First-principles data

ωB97X-D3(BJ) predicts that gaseous XeF3 (name: xenon trifluoride) has a shortest Xe–F bond length (central atom to ligand) of 1.953 Å, a max. central atom-ligand distance d(Xe-F) of 2.316 Å, a smallest fluorine–xenon–fluorine angle of 90 ° and a maximum F-Xe-F angle of 180 °.